Computed values

Zn2SnGeO6 (space group R3) was studied in MS2 (remark: doubtful: it includes the strain energy of another functional's geometry), where its energy of mixing from ZnGeO3 and ZnSnO3 in the R-3 structure equals 9.365 meV/atom.